Calculated properties

Ir$_{\mathrm{i}}^{0}$ in SrNbIr$_2$Al (I$\bar{4}$m2) (25-site supercell, all Δμ = 0 relative to the elemental phases) was studied in HSE06 hybrid DFT (remark: doubtful: it includes the strain energy of another functional's geometry), where its formation energy equals 1.34 eV. Zr$_{\mathrm{Ti}}$ (13-fold site) in Ti$_6$FeIn$_2$ (P$\bar{6}$2m) (site fraction 1/18) was studied in HSE06 hybrid DFT, where its density of states within about 0.4 eV of the Fermi level equals 0.724 states/eV per atom. Within HSE06 hybrid DFT, Hf$_6$CN$_2$ (P$\bar{3}$1m) is found to have a calculated band gap of 0.00 eV. Pb$_{\mathrm{Mg}}$ in CaMg$_2$Pd$_9$ (P4/mmm) (site fraction 1/4) was studied in DFT-LDA, where its density of states within about 0.4 eV of the Fermi level equals 0.819 states/eV per atom. Within GGA-PBEsol, a (001)-oriented V$_4$Rh$_4$Co surface (I4/mmm) (7.3 Å thin film) is found to have a density of states within about 0.2 eV of the Fermi level of 1.365 states/eV per atom. Within HISS, the (110) surface of Sr3Cu4Al2 (C2/m) (12.0 Å film) is found to have a calculated band gap of 0.00 eV. neptunium monosulfide (Fm$\bar{3}$m) was studied in DFT-LDA, where its magnetic moment equals 1.82 μB/atom. Within HSE06 hybrid DFT, a neutral C vacancy in CaC6 (P63/mmc) (42-atom cell) is found to have a density of states within about 0.4 eV of the Fermi level of 0.166 states/eV per atom.